DD-RSH-CAM run on Y4Ti3GeO14 (space group R-3m), vacant yttrium site, site 3a at 0 0 0 finished: transition level (0/3+) above E_v = 1.41 eV, transition level (0/3+) below E_c = 4.29 eV
HSE06 run on AgZn2AlS4 (space group I-42m), (110) face, S termination above 2 Zn, from the bulk band edges finished: ionisation energy = 6.91 eV